First-principles data

inverse perovskite AlSc₃C, Ga(Al), with 25% gallium
functional: revTPSS
density of electronic states g(E) within roughly 0.4 eV on either side of the Fermi level: 0.322 states/eV per atom

Si₃C (100) surface (Pmn2₁), slab thickness = 10.0 Å
functional: r2SCAN meta-GGA
E_vac − E_VBM: 5.0 eV

HfGeSn₂O₈ (Immm)
functional: DFT (PBE)
incompressibility: 183 GPa

BVS4 (I-4)
functional: r2SCAN meta-GGA
remark: doubtful: it includes the strain energy of another functional's geometry
formation energy per atom: -0.5 eV atom⁻¹